Simulation summary

We ran DFT (r2SCAN) on DyPdSn (Pnma) and found that its density of states at the Fermi energy including spin-orbit interaction is 0.43 per eV per atom.